When NbS2I2 (space group P-1, #2) is calculated with r2SCAN+rVV10, the in-plane me* is 0.88 m₀, the conduction-band density-of-states effective mass is 2.1 m₀, the Nc at 300 K is 7.5e+19 per cm³, the spacing of the two lowest CBs is 0.46 eV, the hole effective mass mp* is 2.2 m₀ and the mh* (∥ layers) is 2.6 m₀.
When Np(PO4)F2 (space group Pmmn, #59) is calculated with r2SCAN+rVV10, the in-plane me* is 17 m₀, the conduction-band density-of-states effective mass is 13 m₀, the Nc at 300 K is 1.2e+21 per cm³, the energy of the next same-spin conduction band above the lowest conduction band is 0.00 eV, the spin splitting between the conduction band edges is 0.50 eV and the hole effective mass mp* is 4.6 m₀.